DFT results

1. step in which adsorbed CH<sub>2</sub>CHO and adsorbed O react to give adsorbed CH<sub>2</sub>CO and adsorbed OH on Ir(111): rev-vdW-DF2 (remark: a lower path, on which other bonds change too, may exist) carbon-hydrogen distance in the activated complex (bond being broken) 1.43 Å, H···O distance in the TS geometry (bond making) 1.18 Å, transition-state imaginary-mode wavenumber with immobile slab atoms, sign dropped 1343 cm⁻¹, transition-state net Bader charge of the adsorbate -0.88 e, zero-point vibrational energy correction to the forward reaction barrier -0.14 eV
2. the reaction CH2NC(CH3)NC* + O* → CHNC(CH3)NC* + OH* on Rh(111): rev-vdW-DF2 carbon-hydrogen distance in the activated complex (bond being broken) 1.38 Å, H···O distance in the TS geometry (bond making) 1.25 Å, transition-state imaginary-mode wavenumber with immobile slab atoms, sign dropped 1555 cm⁻¹, transition-state net Bader charge of the adsorbate -1.05 e, zero-point vibrational energy correction to the forward reaction barrier -0.16 eV
3. step in which adsorbed CHC(O)O and adsorbed O react to give adsorbed CC(O)O and adsorbed OH on Mo(110): rev-vdW-DF2 carbon-hydrogen distance in the activated complex (bond being broken) 1.51 Å, H···O distance in the TS geometry (bond making) 1.21 Å, transition-state imaginary-mode wavenumber with immobile slab atoms, sign dropped 1415 cm⁻¹, transition-state net Bader charge of the adsorbate -2.54 e, zero-point vibrational energy correction to the forward reaction barrier -0.11 eV
4. cyclo[CCCH<sub>2</sub>CH<sub>2</sub>CHCHCH<sub>2</sub>CH]* + * → cyclo[CCCH<sub>2</sub>CH<sub>2</sub>CCHCH<sub>2</sub>CH]* + H* over Ru(0001): rev-vdW-DF2 carbon-hydrogen distance in the activated complex (bond being broken) 1.64 Å, transition-state imaginary-mode wavenumber with immobile slab atoms, sign dropped 769 cm⁻¹, transition-state net Bader charge of the adsorbate -1.01 e, zero-point vibrational energy correction to the forward reaction barrier -0.13 eV